compound; space group; functional; interband part of Im ε(ω) at a photon energy of 0.5 eV; interband part of Im ε(ω) at a photon energy of 0.75 eV; interband part of Im ε(ω) at a photon energy of 1 eV; interband part of Im ε(ω) at a photon energy of 1.25 eV; interband part of Im ε(ω) at a photon energy of 1.5 eV; interband part of Im ε(ω) at a photon energy of 2 eV
Ca2CoO4; Immm; r2SCAN+U; 4.5; 3.1; 3.2; 5.0; 5.7; 5.5